First-principles data

compound	symmetry	theory	result
Hf3Ni3Sb4	I-43d	DD-r2SCANH with spin-orbit coupling	theoretical band gap Eg 0.70 eV
Cs2CdGeTe4	I-42m	r2SCAN+rVV10	mass density 5.28 g/cm³; energy relative to competing phases -2 meV per atom; crystal binding energy relative to isolated atoms 2.88 eV/atom
HgCd4Te5	R3m	phonons at Γ and the response to a field (r2SCAN+rVV10)	zero-frequency dielectric constant ε(0) given to AMSET 12.5; effective energy of the polar optical phonons 17 meV
Sr3CrS5	P63/mcm	r2SCAN	polarization contrast in reflectance at 633 nm 13 points; ⟨ε2^inter⟩ (λ = 800–2500 nm) 0.2; mean absorption cross section per unit volume of a small sphere in water at wavelengths from 700 to 1350 nm 10.3 μm² per μm³; mean absorption cross section per unit volume of a small sphere in water at wavelengths from 400 to 700 nm 7.0 μm² per μm³